DFT results

Within Slack's formula on r2SCAN's elastic constants, BeSiO<sub>3</sub> in Aem2, no. 39 is found to have a lattice thermal conductivity at 300 K by Slack's formula of 22.3 W/(m K).
Within Slack's formula on r2SCAN+U's elastic constants, Mg9HfV3O14 in Pm is found to have a lattice thermal conductivity at 300 K by Slack's formula of 10.5 W/(m K).
BaSrHgGe in F-43m, no. 216 was studied in Slack's formula on r2SCAN's elastic constants, where its lattice thermal conductivity at 300 K by Slack's formula equals 6.2 W/(m K).
Within Slack's formula on r2SCAN+U's elastic constants, Cs4KNiO4 in P21/c is found to have a lattice thermal conductivity at 300 K by Slack's formula of 0.1 W/(m K).
Within Slack's formula on r2SCAN's elastic constants, LaSeS in P21/c is found to have a lattice thermal conductivity at 300 K by Slack's formula of 5.7 W/(m K).
Within Slack's formula on r2SCAN's elastic constants, Pt2SnO6 in Pm is found to have a lattice thermal conductivity at 300 K by Slack's formula of 1.7 W/(m K).
Sc2ZrO5 in Cmcm was studied in Slack's formula on r2SCAN's elastic constants, where its lattice thermal conductivity at 300 K by Slack's formula equals 6.0 W/(m K).
Bi<sub>2</sub>MnO<sub>4</sub> in P2<sub>1</sub>/c, no. 14 was studied in Slack's formula on r2SCAN+U's elastic constants, where its lattice thermal conductivity at 300 K by Slack's formula equals 0.6 W/(m K).